DFT results

DFT-PBEsol predicts that the (110) surface of Sn (space group No. 206) (H-terminated 5.6 Å slab) has a nucleus-to-nucleus film thickness excluding hydrogen atoms of 5.439 Å and a minimum interatomic distance excluding H atoms of 2.774 Å. DFT-PBE gives the (110) surface of zinc-blende GeSi (space group No. 216) (H-terminated 7.9 Å slab) a nucleus-to-nucleus film thickness excluding hydrogen atoms of 5.883 Å and a minimum interatomic distance excluding H atoms of 2.410 Å. DFT-PBE gives the (010) surface of SiSn (space group Amm2) (6.4 Å film, hydrogen-capped) a nucleus-to-nucleus film thickness excluding hydrogen atoms of 4.350 Å and a minimum interatomic distance excluding H atoms of 2.359 Å. DFT-r2SCAN predicts that the (11$\bar{2}$0) surface of GeSiSn$_{2}$ (space group No. 156) (H-terminated 8.4 Å slab) has a nucleus-to-nucleus film thickness excluding hydrogen atoms of 6.811 Å and a minimum interatomic distance excluding H atoms of 2.419 Å.